{"compound": "Cs2SnI6", "space_group": "Fm-3m", "system": "+1% biaxial strain in the (110) plane, other dimensions held", "method": "r2SCAN+D3(BJ)-ATM", "calculated energy gap [eV]": 0.40}